Compound; Space group; Method; Remark; Orientationally averaged effective hole mass (harmonic average) [m0]
HgZrN2; No. 166; DFT (PBE); doubtful: the gap is so narrow that the bands may be inverted; 0.567